amorphous SiO₂ with 4.1×10¹⁴ OH/cm², reaction O-H* + AlEt3 → O-AlEt2* + C2H6 (AlEt3 = triethylaluminium) at a full inhibitor layer of (dimethylamino)trimethylsilane (bound by SiMe3(NMe2) + H* → SiC3H9* + C2H7N; 2.8 per nm²), 1.45 nm² supercell, gas pressure 10 Pa by transition-state theory on HSE06-D3(BJ)//r²SCAN+rVV10 (remark: not checked against measurements; one patch of a glass that a learned potential made; the slab has a lower form; with estimated vibrations) => log10(r_net / s⁻¹) per site at 150 °C, competing reactions neglected -16.1, log10(r_net / s⁻¹) per site at 250 °C, competing reactions neglected -13.7, log10(r_net / s⁻¹) per site at 350 °C, competing reactions neglected -12.0
bare W(110) slab, reaction Hf(NMe2)4 → Hf(NMe2)3* + NMe2* (Hf(NMe2)4 = tetrakis(dimethylamido)hafnium) at a full inhibitor layer of chlorotrimethylsilane (bound by SiMe3Cl → SiC3H9* + Cl*; 2.0 per nm²), 1.48 nm² supercell, gas pressure 10 Pa by transition-state theory on rev-vdW-DF2//r²SCAN+rVV10 (remark: not checked against measurements; a product has no bond to the surface, and might desorb; from a constrained structure, not a true saddle; the inhibitors move aside, over an unknown barrier; the product can fall back, so it assumes a further step that takes 1 s; with estimated vibrations) => log10(r_net / s⁻¹) per site at 150 °C, competing reactions neglected -8.6, log10(r_net / s⁻¹) per site at 250 °C, competing reactions neglected -9.9, log10(r_net / s⁻¹) per site at 350 °C, competing reactions neglected -11.4
bare Mo(110), reaction SiH3(NiPr2) → SiH3* + NiPr2* (SiH3(NiPr2) = (diisopropylamino)silane) at a full inhibitor layer of butanethiol (bound by BuSH → C4H9S* + ½ H2; 5.9 per nm²), less one molecule per cell,, 1.54 nm² cell, gas at 10 Pa by transition-state theory on optB88-vdW//r²SCAN+rVV10 (remark: not checked against measurements; from a constrained structure, not a true saddle; the final products' energy is unknown; the inhibitors move aside, over an unknown barrier; with estimated vibrations) => log10(r_net / s⁻¹) per site at 150 °C, competing reactions neglected -27.8, log10(r_net / s⁻¹) per site at 250 °C, competing reactions neglected -22.8, log10(r_net / s⁻¹) per site at 350 °C, competing reactions neglected -19.4
amorphous Al2O3 with 7.2 OH per nm², reaction [C2H5O]* + Ru(tmm)(CO)3 → [C2H5O]Ru(tmm)(CO)2* + CO (Ru(tmm)(CO)3 = tricarbonyl(trimethylenemethane)ruthenium) at a full inhibitor layer of ethanol (bound by EtOH + OH* → C2H5O* + H2O; 5.4 per nm²), less one molecule per cell,, 1.11 nm² cell, gas at 10 Pa by transition-state theory on HSE06-D3(BJ)//r²SCAN+rVV10 (remark: not checked against measurements; a spectator ligand has slipped on or left its metal; from a constrained structure, not a true saddle; one patch of a glass that a learned potential made; the separated products may be too high; the slab has a lower form; the true top may be higher; with estimated vibrations) => log10(r_net / s⁻¹) per site at 150 °C, competing reactions neglected -21.9, log10(r_net / s⁻¹) per site at 250 °C, competing reactions neglected -18.0, log10(r_net / s⁻¹) per site at 350 °C, competing reactions neglected -15.4
amorphous Si₃N₄ surface with 4.3 NH₂ nm⁻² and 4.3 NH nm⁻², reaction Co(CO)3(NO) → Co(CO)2(NO)* + CO, 1.16 nm² supercell, gas pressure 10 Pa by transition-state theory on ωB97M-V//r²SCAN+rVV10 (remark: r2SCAN+rVV10 missed its lab check on sticking probabilities; its edge-sharing tetrahedra may be unusually reactive; its electronic state is in doubt; one patch of a glass that a learned potential made; the adsorbed and transition states count from slightly different forms of the surface; the slab has a lower form) => log10(r_net / s⁻¹) per site at 150 °C, competing reactions neglected -5.1, log10(r_net / s⁻¹) per site at 250 °C, competing reactions neglected -4.2, log10(r_net / s⁻¹) per site at 350 °C, competing reactions neglected -3.5, log10(r_net / s⁻¹) per site at 450 °C, competing reactions neglected -3.0
bare Cu(111) slab, reaction [C2H5O]* + MoCl5 → Cl* + [C2H5O]MoCl4* at a full inhibitor layer of ethanol (bound by EtOH → C2H5O* + ½ H2; 4.7 per nm²), 1.48 nm² supercell, gas pressure 10 Pa by transition-state theory on optB88-vdW//r²SCAN+rVV10 (remark: not checked against measurements; no saddle was found; the product can fall back, so it assumes a further step that takes 1 s; the products lie above the transition state; with estimated vibrations) => log10(r_net / s⁻¹) per site at 250 °C, competing reactions neglected 4.0, log10(r_net / s⁻¹) per site at 400 °C, competing reactions neglected 3.6, log10(r_net / s⁻¹) per site at 550 °C, competing reactions neglected 2.7
a-MoO₃ with 4.1 OH/nm² (Mo native oxide model), reaction [C6H5N]H* + MoO2Cl2 → [C6H5N]MoO2Cl* + HCl at a full inhibitor layer of aniline (bound by aniline + OH* → C6H6N* + H2O; 2.7 per nm²), less one molecule per cell,, 1.46 nm² supercell, gas pressure 10 Pa by transition-state theory on optB88-vdW//r²SCAN+rVV10 (remark: not checked against measurements; a structure isn't fully relaxed; from a constrained structure, not a true saddle; one patch of a glass that a learned potential made; with estimated vibrations) => log10(r_net / s⁻¹) per site at 250 °C, competing reactions neglected -4.8, log10(r_net / s⁻¹) per site at 400 °C, competing reactions neglected -3.8, log10(r_net / s⁻¹) per site at 550 °C, competing reactions neglected -3.1
TiN(111) ending in a complete oxygen layer at the would-be nitrogen sites, with every third O atom bonded to H, reaction [C5H13O2Si]* + Ru(tmm)(CO)3 → [C5H13O2Si]Ru(tmm)(CO)2* + CO (Ru(tmm)(CO)3 = tricarbonyl(trimethylenemethane)ruthenium) at a full inhibitor layer of trimethoxy(propyl)silane (bound by Si(nPr)(OMe)3 + H* → SiC5H13O2* + CH4O; 1.8 per nm²), less one molecule per cell,, 1.62 nm² supercell, gas pressure 10 Pa by transition-state theory on r²SCAN+rVV10 (remark: not checked against measurements; with estimated vibrations) => log10(r_net / s⁻¹) per site at 150 °C, competing reactions neglected -13.7, log10(r_net / s⁻¹) per site at 250 °C, competing reactions neglected -11.2, log10(r_net / s⁻¹) per site at 350 °C, competing reactions neglected -9.4
amorphous HfO₂ with 6.7×10¹⁴ OH/cm², reaction O-[C4H12NSi]* + Hf(OtBu)4 → O-Hf(OtBu)3* + [C4H12NSi]OtBu (Hf(OtBu)4 = tetrakis(tert-butoxo)hafnium) at a full inhibitor layer of bis(dimethylamino)dimethylsilane (bound by SiMe2(NMe2)2 + H* → SiC4H12N* + C2H7N; 1.7 per nm²), 1.19 nm² supercell, gas pressure 10 Pa by transition-state theory on HSE06-D3(BJ)//r²SCAN+rVV10 (remark: not checked against measurements; crowded by its periodic images; from a constrained structure, not a true saddle; one patch of a glass that a learned potential made; the separated products may be too high; with estimated vibrations) => log10(r_net / s⁻¹) per site at 150 °C, competing reactions neglected -21.8, log10(r_net / s⁻¹) per site at 250 °C, competing reactions neglected -18.5, log10(r_net / s⁻¹) per site at 350 °C, competing reactions neglected -16.2
bare Ru(0001), reaction SiH2(NEt2)2 → SiH(NEt2)2* + H* (SiH2(NEt2)2 = bis(diethylamino)silane) at a full inhibitor layer of (dimethylamino)trimethylsilane (bound by SiMe3(NMe2) → SiC5H14N* + ½ H2; 1.9 per nm²), less one molecule per cell,, 1.57 nm² cell, gas at 10 Pa by transition-state theory on optB88-vdW//r²SCAN+rVV10 (remark: not checked against measurements; assumes that the H is carried off; the inhibitors move aside, over an unknown barrier; with estimated vibrations) => log10(r_net / s⁻¹) per site at 150 °C, competing reactions neglected 4.3, log10(r_net / s⁻¹) per site at 250 °C, competing reactions neglected 4.2, log10(r_net / s⁻¹) per site at 350 °C, competing reactions neglected 4.2
amorphous Ta2O5 with 4.7 OH per nm², reaction O-H* + HfCpCl3 → O-Hf(C5H5)Cl2* + HCl (HfCpCl3 = trichloro(cyclopentadienyl)hafnium), 1.27 nm² cell, gas at 10 Pa by transition-state theory on rev-vdW-DF2//r²SCAN+rVV10 (remark: this method missed its lab check on sticking probabilities; includes a surface proton's move; one patch of a glass that a learned potential made; other bonds change too; the slab has a lower form; with estimated vibrations) => log10(r_net / s⁻¹) per site at 150 °C, competing reactions neglected 3.2, log10(r_net / s⁻¹) per site at 250 °C, competing reactions neglected 4.0, log10(r_net / s⁻¹) per site at 350 °C, competing reactions neglected 4.0, log10(r_net / s⁻¹) per site at 450 °C, competing reactions neglected 3.8
amorphous TiO₂ with 4.1×10¹⁴ OH/cm², reaction O-H* + Si(nPr)(OMe)3 → O-Si(nPr)(OMe)2* + MeOH (Si(nPr)(OMe)3 = trimethoxy(propyl)silane), 1.46 nm² supercell, gas pressure 10 Pa by transition-state theory on optB88-vdW//r²SCAN+rVV10 (remark: r2SCAN+rVV10 missed its lab check on sticking probabilities; one patch of a glass that a learned potential made; the saddle covers only part of the step; the saddle may be that of another motion; with estimated vibrations) => log10(r_net / s⁻¹) per site at 150 °C, competing reactions neglected 3.4, log10(r_net / s⁻¹) per site at 250 °C, competing reactions neglected 2.1, log10(r_net / s⁻¹) per site at 350 °C, competing reactions neglected 0.9, log10(r_net / s⁻¹) per site at 450 °C, competing reactions neglected 0.0
a-WO₃ with 4.1 OH/nm² (W native oxide model), reaction MoF6 → MoF5* + F*, 1.46 nm² supercell, gas pressure 10 Pa by transition-state theory on HSE06-D3(BJ)//r²SCAN+rVV10 (remark: r2SCAN+rVV10 missed its lab check on sticking probabilities; from a constrained structure, not a true saddle; one patch of a glass that a learned potential made; the product can fall back, so it assumes a further step that takes 1 s; with estimated vibrations) => log10(r_net / s⁻¹) per site at 150 °C, competing reactions neglected -4.2, log10(r_net / s⁻¹) per site at 250 °C, competing reactions neglected -5.8, log10(r_net / s⁻¹) per site at 350 °C, competing reactions neglected -7.0, log10(r_net / s⁻¹) per site at 450 °C, competing reactions neglected -7.7
model native oxide of Cu: Cu₂O(100), bridging OH coverage 5.6 per nm², reaction O-H* + Hf(MeCp)2Me(OMe) → O-Hf(MeCp)2Me* + MeOH (Hf(MeCp)2Me(OMe) = methoxo(methyl)bis(methylcyclopentadienyl)hafnium), 1.43 nm² supercell, gas pressure 10 Pa by transition-state theory on rev-vdW-DF2//r²SCAN+rVV10 (remark: this method missed its lab check on sticking probabilities) => log10(r_net / s⁻¹) per site at 150 °C, competing reactions neglected -1.5, log10(r_net / s⁻¹) per site at 250 °C, competing reactions neglected -2.1, log10(r_net / s⁻¹) per site at 350 °C, competing reactions neglected -2.4, log10(r_net / s⁻¹) per site at 450 °C, competing reactions neglected -2.7